Simulation summary

RPBE at r2SCAN's lattice gives nitrogen replacing oxygen next to an interstitial hydrogen atom in α-quartz SiO2 [P3221] (charge 0, C1 symmetry, local vibrational mode: the 3rd highest of 3, an asymmetric Si-N-Si stretch, in a phonon gap) (remark: its lab check passed, but had no case like this) an ω_harm of 983 cm^-1.
optB88-vdW//rev-vdW-DF2 gives CH2CHCHCHO adsorbed on Ru(0001) (remark: the same calculation in rev-vdW-DF2 missed its lab check) an E_f [CH4(g)/H2O(g)/H2(g) reference] of 2.85 eV.
transition-state theory on ωB97M-V//r2SCAN+rVV10 gives the reaction O-H* + HfCp2Cl2 → O-Hf(C5H5)Cl2* + CpH (HfCp2Cl2 = dichlorobis(cyclopentadienyl)hafnium) at a full inhibitor layer of aniline (bound by aniline + OH* → C6H6N* + H2O; 4.2 per nm²), less one molecule per cell, on amorphous HfO2 with 6.7 OH/nm² (1.19 nm² supercell, gas pressure 10 Pa) (remark: not checked against measurements; from a constrained structure, not a true saddle; one patch of a glass that a learned potential made; with estimated vibrations) a decadic logarithm of the rate coefficient in s⁻¹ for reaction out of the adsorbed state at 250 °C of -11.7.
HSE06 on r2SCAN geometries gives an In atom (bonded to 6 O; to 5 O without the defect; 3.92 Å from the defect) at interstitial H (charge -1; as H on metal; nearest metals Zn at 1.6 Å, Zn at 1.7 Å, Zn at 2.5 Å, Zn at 2.9 Å and Zn at 3.1 Å) in low-density amorphous structure of InGaZnO4 at 5.53 grams per cubic centimetre (remark: such values missed their lab check, which had only other elements; a learned potential made the glass; usually not the lowest form at this charge; includes a lasting rearrangement of the glass; the sign means little, as η is near 1) a ¹¹⁵In quadrupole coupling C_Q (eQV_zz/h) of -113 MHz.
r2SCAN+rVV10 predicts that a C atom (in C8H13Pt; bonded to 3 C, and to Mo of the surface) of the adsorbed product of the step Pt(MeCp)Me3 → Pt(MeCp)Me2* + Me* on pristine Mo(110) (surface coverage 0.89 nm⁻²) (remark: the product may have lower forms) has an interatomic distance between bonded C atoms of 1.50 Å, a C–Mo bond length to the surface of 2.09 Å and a height above the topmost non-hydrogen atom of the adsorbate-free surface of 2.2 Å.